Simulation summary

Q: What does r2SCAN+rVV10 give for C10H13O11Pr (space group No. 2)?
A: The elastic constant (C11) is 53.2 GPa, the elastic constant (C12) is 15.4 GPa, the elastic constant (C13) is 22.3 GPa, the elastic constant (C22) is 30.7 GPa, the elastic constant (C23) is 20.1 GPa and the elastic constant (C33) is 75.1 GPa.

Q: What does DFT-r2SCAN give for Ba5Mg4In4 (space group I4/m)?
A: The mean Bader charge (Ba) is 0.98 e, the mean Bader charge (Mg) is 1.04 e and the mean Bader charge (In) is -2.26 e.

Task: estimate the DFT-r2SCAN result for the 99Ru Mössbauer spectrum of K2BaRuO4 (space group I-4m2).
Answer: isomer shift against Ru metal (Ru) 0.42 mm/s, quadrupole coupling (Ru) 0.10 mm/s, field gradient Vzz (Ru) 1.23 ×10²¹ V/m² and field gradient's asymmetry (Ru) 0.00

Task: estimate the r2SCAN+rVV10 result for Ba3Pd6Sb2As (space group P-3m1).
Answer: colour CIELAB (L*) 69, colour CIELAB (a*) 4, colour CIELAB (b*) 3 and colour CIELAB (C*) 5

Task: estimate the DFT-r2SCAN result for lithium calcium osmium oxide (LiCa3OsO6) (space group No. 167).
Answer: mean electron mass 3.20 electron masses

Q: What does r2SCAN+rVV10 give for rubidium neptunium zirconium sulfide (Rb3Np3ZrS8) (space group No. 166)?
A: The energy above hull is 12 meV/atom, the cohesive energy is 5.10 eV/atom, the density is 4.98 g/cm³ and the formation energy with spin-orbit coupling is -1.844 eV/atom.

Q: What does DFT-r2SCAN give for Li2CuPdF6 (space group P1)?
A: The energy above hull is 29 meV/atom, the cohesive energy is 3.86 eV/atom and the density is 4.46 g/cm³.

Task: estimate the DFT-r2SCAN result for the Ca-Pt-Zn compound CaPt2Zn2 (space group No. 139).
Answer: permittivity at 633 nm (ε1) -10 and permittivity at 633 nm (ε2) 17

Q: What does r2SCAN+rVV10 give for La6BiAs2P3 (space group No. 12)?
A: The bulk modulus is 70 GPa.

Task: estimate the DFT-r2SCAN result for TbSF (space group P4/nmm).
Answer: bulk over shear modulus 1.87, longitudinal sound speed 5.31 km/s, transverse sound speed 2.97 km/s, mean sound speed 3.31 km/s, Debye temperature 388 K and minimum lattice thermal conductivity 0.97 W/(m K)

Task: estimate the DFT-r2SCAN result for lithium neptunium hafnium sulfide (LiNpHfS4) (space group No. 74).
Answer: energy of formation -1.88 eV per atom

Task: estimate the DFT-r2SCAN result for lanthanum silver sulfide (LaAg3S3) (space group No. 148).
Answer: field gradient Vzz (S) -1.95 ×10²¹ V/m², field gradient's asymmetry (S) 0.45, quadrupole coupling size (S) 3.28 MHz and highest NQR line (S) 1.69 MHz

Q: What does DFT-r2SCAN give for the Mg-Pd-Pt compound Mg3Pd2Pt (space group No. 164) (remark: elastically unstable)?
A: The density is 8.54 g/cm³.

Q: What does DFT-r2SCAN give for Sr2ZnPN (space group No. 11)?
A: The nearest neighbours (Zn–N) is 1.91 Å, the nearest neighbours (Zn–P) is 2.37 Å and the nearest neighbours (Sr–N) is 2.49 Å.

Q: What does DFT-HSE06 give for lithium silver vanadium sulfide (LiAg2VS4) (space group No. 121)?
A: The calculated band gap is 1.15 eV.

Q: What does r2SCAN+rVV10 give for copper tin telluride (Cu2SnTe4) (space group No. 121)?
A: The wavelength (dip in reflectance) is 580 nm and the reflectance (dip in reflectance) is 20 %.